Calculated properties

* MgSn3O4 (No. 99), at 0.5 gigapascals: rev-vdW-DF2 hole mass (harmonic mean over directions) 0.969 m_e
* W2Mo2S5Se3, atomically thin sheet, ΔL/L0 = +3.6% along the in-plane direction orthogonal to a shortest lattice vector, other dimensions clamped: GFN1-xTB (tight binding) hole mass (harmonic mean over directions) 1.216 m_e, energy relative to the unstrained cell 11.04 meV/atom, uniaxial stress, positive in tension 3.055 N/m
* HgZnS2 (No. 186): DFT (PBE) hole mass (harmonic mean over directions) 0.164 m_e, shear modulus (Hill average) 21.77 GPa, Young's modulus (Hill average) 58.00 GPa, elastic constant C11 82.77 GPa, elastic constant C12 43.70 GPa
* Ca2AlNbS6 (R3): DFT (PBE) (remark: doubtful) hole mass (harmonic mean over directions) 0.680 m_e